Simulation summary

Within r²SCAN, a two-dimensional structure of GeSbTe₄Y (remark: doubtful) is found to have an electron affinity of 3.6 eV. As measured, PbTiO3 (macedonite, tetragonal, P4mm) at ambient pressure has a density of 7.82 g/cm³ (natural mineral). As measured, PbTiO3 (tetragonal perovskite, P4mm) at ambient pressure has a = 3.899, c = 4.153 Å. tetragonal lead titanate (at 16 GPa) was studied in PBE, where its lattice constant a equals 3.859 Å, its lattice constant c equals 3.898 Å, its density equals 8.671 g/cm³, its mean distance to the nearest neighbour equals 2.033 Å, its shortest distance from Ti to its first shell of neighbours equals 1.843 Å and its longest distance from Ti to its first shell of neighbours equals 1.843 Å. Fe5Co6Pt2Ni in P4mm (+3% uniaxial strain along [110]) was studied in PBEsol, where its calculated band gap equals 0.0 eV. Cu₄Ni₂Pt in R3m (+1% uniaxial strain along [0001]) was studied in PET-OMat-S (machine-learned potential), where its energy relative to the unstrained cell equals 0.836 meV/atom and its uniaxial stress, positive in tension equals 2.222 GPa. Within Stillinger-Weber (force field), Cd₂Hg₂S₃Se in P3m1 (remark: without LO-TO splitting) is found to have a top optical phonon of 360 cm⁻¹. CoCuTi₂ in P4/mmm was studied in PBE (remark: doubtful: it includes the strain energy of another functional's geometry), where its energy of formation equals -0.2 eV per atom. B20 RuGe in P213 was studied in PBEsol, where its volume equals 14 Å³ per atom. Within PBE, CdHg₂S₃ in Cm (-3% biaxial strain in the (100) plane) is found to have a calculated band gap of 0.0 eV. vanadium carbide in Fm3̄m (on the lattice of TaC) was studied in PBEsol, where its mean distance to the nearest neighbour equals 2.220 Å and its mean distance from the V site to its 6 nearest neighbours equals 2.220 Å. As₃Ga₄P in Pmm2 was studied in r²SCAN, where its energy of formation equals -0.5 eV per atom. Within optB86b-vdW, In₈SSe₇ in P3m1 is found to have a calculated smallest direct gap of 0.206 eV. Within PET-OMat-S (machine-learned potential), PtPdAuCd in P2/m (+3% biaxial strain in the (001) plane) is found to have an energy relative to the unstrained cell of 17.83 meV/atom and a mean in-plane stress, positive in tension of 5.171 GPa. Within rigid-ion Morse (force field), BaAl2TiO6 in P4/mmm is found to have a lowest optical phonon at the zone centre (negative if imaginary) of -245.2 cm⁻¹. Within PBEsol, LaPb₂Ru₃ in P6/mmm (at 3 GPa) is found to have a density of states within about 0.2 eV of the Fermi level of 1.127 states/eV per atom, a spin polarisation near the Fermi level of -11.82 % and a largest spin moment on one atom of 0.189 μB. Within PBEsol, BaCo₂LaO₆ in P4/mmm (no spin) (remark: doubtful) is found to have an energy relative to the ferromagnetic start of 220.0 meV per Co atom. Within PBEsol, InSbSe2 in P3m1 (on the lattice of AuSbSe2) is found to have a density of states within about 0.2 eV of the Fermi level of 0.943 states/eV per atom and a mean Fermi velocity of 2.868 10⁵ m/s.